Simulation summary

HfAuCu4 in F-43m, +2% biaxial strain in the (001) plane by optB88-vdW → computed energy band gap 0.00 eV
Nb₂PtNi in Cmmm by HISS → computed energy band gap 0.00 eV
Co4HfNbSi4 in Cmmm, +2.4% uniaxial strain along [100] by HSE12s → computed energy band gap 0.00 eV
CsScHgBr6 in P312, at 1 GPa by evGW0@r2SCAN → computed energy band gap 4.50 eV